First-principles data

r²SCAN50 gives a neutral Cs vacancy in Cs2TlTiCl6 [R-3] (30-atom cell) a computed energy gap between occupied and unoccupied states of 3.551 eV, a net magnetic moment of the simulation cell (spin only) of 2 μ_B and a largest atomic spin magnetic moment of 0.903 μ_B.
HSE predicts that the neutral Sb vacancy (site 6 of 6) in Ga$_5$Al$_3$As$_2$Sb$_6$ [Pm, no. 6] (32-atom supercell) has a computed energy gap between occupied and unoccupied states of 0.000 eV.